| Crystal | Case | Method | Remark | In 1s BE shift (initial state only) vs. mean In BE of the defect-free film [eV] | Change in the atom's initial-state In 1s binding energy on introducing the defect [eV] |
|---|---|---|---|---|---|
| amorphous In-Ga oxide (In:Ga = 2:1) | In atom (bonded to 6 O; 3.71 Å from the defect) at an O vacancy holding one H (charge -1; as H on metal; the missing O was bonded to 2 In and 2 Ga; nearest metals In at 1.6 Å, In at 2.0 Å, Ga at 2.2 Å, Ga at 3.0 Å and Ga at 3.3 Å) | DFT (r2SCAN) | not checked against measurements; a learned potential made the glass; it may ionize in a larger cell; metals trap two of the electrons, and in HSE06 such forms are almost never as stable as charge +1; includes a lasting rearrangement of the glass; without the cell's charged background, about 0.2 eV higher per unit of positive charge; with the core hole its sign may differ | 0.01 | -0.23 |